With LDA, we obtain for Co6HfZrTiSi6 (#42) (remark: doubtful: it includes the strain energy of another functional's geometry) a mixing energy relative to Co6HfZr2Si6 and Co6HfTi2Si6 in the Fmmm structure of 2.005 meV per atom.